Computed values

When calcium fluoride (CaF2) [P4_2/mnm, #136] is calculated with DFT-r2SCAN, the energy relative to the Pnma structure is 51.81 meV/atom. We ran MACE-MPA-0 (machine-learned potential) on perovskite potassium tantalate (P4/mbm starting geometry) (remark: doubtful) and found that its energy relative to the Pnma structure is -225.7 meV/atom. When paraelectric hexagonal YGaO3 is calculated with TPSS (remark: doubtful: it includes the strain energy of another functional's geometry), the energy relative to the Pnma structure is 24.52 meV/atom. We ran r2SCAN+rVV10 on rock-salt GeSe [Fm-3m] (remark: doubtful: it includes the strain energy of another functional's geometry) and found that its energy relative to the Pnma structure is 48.89 meV/atom. We ran DFT-PBEsol on Al2SiO5 [Cmcm, #63] and found that its energy relative to the Pnma structure is 58.81 meV/atom. When TiO2(B) [C2/m] is calculated with PET-OMAD-S (machine-learned potential), the energy relative to the Pnma structure is -48.91 meV/atom. When hafnium monosilicide (HfSi) [Pm-3m, #221] is calculated with DFT-PBE (remark: doubtful: it includes the strain energy of another functional's geometry), the energy relative to the Pnma structure is 570.4 meV/atom. We ran WC on hexagonal calcium hydride (remark: doubtful: it includes the strain energy of another functional's geometry) and found that its energy relative to the Pnma structure is 44.48 meV/atom. We ran DFT (LDA) on germanium monosulfide (GeS) [P6_3mc, #186] (remark: doubtful: it includes the strain energy of another functional's geometry) and found that its energy relative to the Pnma structure is 205.8 meV/atom. We ran DFT-PBE on BaCl2 [P-62m] (remark: doubtful: it includes the strain energy of another functional's geometry) and found that its energy relative to the Pnma structure is 5.10 meV/atom. We ran DFT (LDA) on beta-SnS [Cmcm] and found that its energy relative to the Pnma structure is 5.67 meV/atom. We ran DFT-r2SCAN on cubic CsPbBr3 [Pm-3m] (remark: doubtful: it includes the strain energy of another functional's geometry) and found that its energy relative to the Pnma structure is 22.41 meV/atom.